| Crystal | System | Functional | Remark | log10 of the net rate per site in s⁻¹ at 150 °C, for this reaction in the absence of competing ones | log10 of the net rate per site in s⁻¹ at 250 °C, for this reaction in the absence of competing ones | log10 of the net rate per site in s⁻¹ at 350 °C, for this reaction in the absence of competing ones | log10 of the net rate per site in s⁻¹ at 450 °C, for this reaction in the absence of competing ones |
|---|---|---|---|---|---|---|---|
| amorphous SiO2 with 4.1 F per nm² | reaction F* + HfCp(NMe2)3 → NMe2* + Hf(C5H5)F(NMe2)2 (HfCp(NMe2)3 = (cyclopentadienyl)tris(dimethylamido)hafnium), 1.45 nm² cell, gas at 10 Pa | transition-state theory on r2SCAN+rVV10 | this method missed its lab check on sticking probabilities; a higher saddle may lie on the way; a lower path may exist; one patch of a glass that a learned potential made; the slab has a lower form | 4.0 | 2.9 | 1.7 | 0.9 |
| β-Si₃N₄(0001) surface terminated with 6.0 OH nm⁻² and 6.0 NH nm⁻² | reaction N-H* + hexyne → N-(hexyne·H)* (hexyne = 3-hexyne), 1.50 nm² supercell, gas pressure 10 Pa | transition-state theory on optB88-vdW//r2SCAN+rVV10 | r2SCAN+rVV10 missed its lab check on sticking probabilities; a higher saddle may lie on the way; an unconfirmed saddle; the slab has a lower form; with estimated vibrations | -36.1 | -29.3 | -24.6 | -21.2 |